First-principles data

When the Ca-Si pair (CaHf–SiHf) in monoclinic hafnia (#14) (charge -1, spin 1/2, about C1 symmetry, nucleus: O with 1 Si at 1.73 Å, 1 Hf at 2.24 Å and 1 Ca at 2.78 Å, with the most spin) is calculated with r²SCAN on HSE06 geometries (remark: this charge is never the stable one; in a test radical the isotropic part was over 25% off the all-electron value), the isotropic hyperfine parameter a for ¹⁷O is -92.6 MHz and the anisotropic part b of the ¹⁷O hyperfine interaction (A∥ = a_iso + 2b) is -78.0 MHz.

We ran DD-PBE0 on HSE06 geometries on an Au atom occupying an Al lattice site (AuAl) in corundum (aluminum oxide) (charge 0, spin 1, about C3 symmetry, nucleus: O with 3 Al at 1.84 to 2.00 Å and 1 Au at 2.16 Å, 2.16 Å from the atom with the most spin, mean of 3 alike) and found that its isotropic hyperfine parameter a for ¹⁷O is -38.0 MHz, its anisotropic part b of the ¹⁷O hyperfine interaction (A∥ = a_iso + 2b) is -15.2 MHz, its quadrupolar coupling constant χ of oxygen-17 is 2.84 MHz and its Voronoi spin population of the atom is 0.164 electrons.

We ran r²SCAN on HSE06 geometries on the La-Ti pair (LaZr–TiZr) in monoclinic zirconium dioxide (charge -2, spin 1/2, about C1 symmetry, nucleus: O with 3 Zr at 2.14 to 2.25 Å and 1 Ti at 2.17 Å, 2.17 Å from the atom with the most spin) (remark: in a test radical the isotropic part was over 25% off the all-electron value) and found that its isotropic hyperfine parameter a for ¹⁷O is -0.06 MHz and its anisotropic part b of the ¹⁷O hyperfine interaction (A∥ = a_iso + 2b) is -2.47 MHz.

When W on Hf's site in HfZrO4 (Pc) (polar orthorhombic phase, Hf and Zr in alternate (001) planes, charge 0, spin 1, about C1 symmetry, nucleus: O with 1 W at 2.09 Å, 2 Zr at 2.16 to 2.27 Å and 1 Hf at 2.23 Å, 2.09 Å from the atom with the most spin) is calculated with PBEsol on HSE06 geometries, the isotropic hyperfine parameter a for ¹⁷O is 1.61 MHz, the anisotropic part b of the ¹⁷O hyperfine interaction (A∥ = a_iso + 2b) is 1.87 MHz, the quadrupolar coupling constant χ of oxygen-17 is 1.52 MHz and the Voronoi spin population of the atom is 0.067 electrons.